compound & system & method & remark & result \\
\hline
gas-phase reaction SiCl3N(C(CH3)(NCH3))(CH3) → CH3NC(CH3)NCH2 + SiHCl3 & - & RPBE//PBE0-D3(BJ) & not checked against measurements & reaction enthalpy at 298 K 145.7 kJ/mol \\
the gas-phase reaction AsH2(SH) → AsH + H2S & - & r2SCAN-D4//PBE0-D3(BJ) & not checked against measurements & reaction enthalpy at 298 K 166.4 kJ/mol \\
gas-phase reaction HfF4 → HfF3 + F & - & PBE0-D3(BJ) & not checked against measurements & reaction enthalpy at 298 K 648.9 kJ/mol; reaction entropy at 298 K and 1 bar 149 J/(mol K) \\
gas-phase reaction Ni(Me-amd)2 → Ni(CH3NCNCH3)(Me-amd) + CH3 & Me-amd: N,N'-dimethylacetamidinate & ωB97M(2)//PBE0-D3(BJ) & not checked against measurements & reaction enthalpy at 298 K 346.4 kJ/mol \\
gas-phase reaction Sb(OMe)3 + H2O → Sb(OH)(OMe)2 + MeOH & - & r2SCAN-D4//PBE0-D3(BJ) & not checked against measurements & reaction enthalpy at 298 K -2.1 kJ/mol \\
the gas-phase reaction PH2(tBu) → P(tBu) + H2 & - & ωB97M(2)//PBE0-D3(BJ) & not checked against measurements & reaction enthalpy at 298 K 229.5 kJ/mol \\
gas-phase conversion of AlH(CH$_3$)$_2$ to Al(SiH$_3$)(CH$_3$)$_2$ via silylation by Si$_2$H$_6$ with release of SiH$_4$ & - & CCSD(T)//ωB97X-D3(BJ) & not checked against measurements & reaction enthalpy at 298 K -4.2 kJ/mol \\
the gas-phase reaction cyclo[CH(CH2CH3)CH2CH2CH2CH2CH2] → cyclo[CH(CH2)CH2CH2CH2CH2CH2] + CH3 & - & RPBE//PBE0-D3(BJ) & not checked against measurements & reaction enthalpy at 298 K 328.0 kJ/mol \\
the gas-phase ligand exchange Al(CH3)2Cl + BH3 → AlH(CH3)2 + BH2Cl & - & PW6B95-D3(BJ)//ωB97X-D3(BJ) & not checked against measurements & reaction enthalpy at 298 K 70.7 kJ/mol \\
gas-phase reaction NiCp(NO) → NiCp + NO & - & r2SCAN+rVV10//PBE0-D3(BJ) & not checked against measurements & reaction enthalpy at 298 K 382.8 kJ/mol \\
the gas-phase reaction CH3N(CH3)CH2CHNCH3 → HN(CH3)2 + CH3NCCH2 & - & ωB97M-V//PBE0-D3(BJ) in PySCF & not checked against measurements & reaction enthalpy at 298 K 95.6 kJ/mol \\
gas-phase reaction AlH2(Me-amd) → AlH2(CH3) + CH3NCNCH3 & Me-amd: N,N'-dimethylacetamidinate & r2SCAN-D4//PBE0-D3(BJ) & not checked against measurements & reaction enthalpy at 298 K 268.0 kJ/mol \\